DFT results

Calculations on the Nb_Co defect (6-fold site) in Hf4Co7Ge6 (Im-3m) (1 in 14) with PBEsol yield a ΔE_sub of 0.7 eV. Calculations on the P_Zn defect in sphalerite ZnTe (1 in 16) with r2SCAN+rVV10 yield a ΔE_sub of 3.9 eV. Calculations on S substituting for C in Nb2AlC MAX phase (P63/mmc) (1 in 8) with r²SCAN yield a ΔE_sub of 1.5 eV. With SOGGA, we obtain for Au substituting for Pd in WPd12 (Im-3) (1 in 24) (remark: doubtful: it includes the strain energy of another functional's geometry) a ΔE_sub of 0.0 eV.